First-principles data

r2SCAN+rVV10 shifted to the HSE06 gap predicts that HfK₂SrTe₄ (No. 10) has a static index of refraction (electronic only) of 2.63, an ε∞ of 6.92, a n(589 nm) of 3.08, a birefringence in the long-wavelength limit of 0.331, a birefringence (λ = 589 nm) of 0.571 and an E_onset (direct absorption, α = 1/μm) of 1.13 eV. r2SCAN+rVV10 shifted to the HSE06 gap gives C11H18Cl2N4OPdS (P-1) a static index of refraction (electronic only) of 1.71, an ε∞ of 2.94, a n(589 nm) of 1.74, a birefringence in the long-wavelength limit of 0.145, a birefringence (λ = 589 nm) of 0.158 and an Abbe coefficient of 34. r2SCAN+U shifted to the HSE06 gap predicts that Cl₉CuMn₂Tl₃ (No. 12) has a static index of refraction (electronic only) of 2.17, an ε∞ of 4.70, a n(589 nm) of 2.73, a birefringence in the long-wavelength limit of 0.239, a birefringence (λ = 589 nm) of 1.613 and an E_onset (direct absorption, α = 1/μm) of 1.53 eV. r2SCAN+U shifted to the HSE06 gap gives F₁₅MnNa₅Zr₂ (No. 63) a static index of refraction (electronic only) of 1.45, an ε∞ of 2.12, a n(589 nm) of 1.46, a birefringence in the long-wavelength limit of 0.009, a birefringence (λ = 589 nm) of 0.009 and an Abbe coefficient of 77.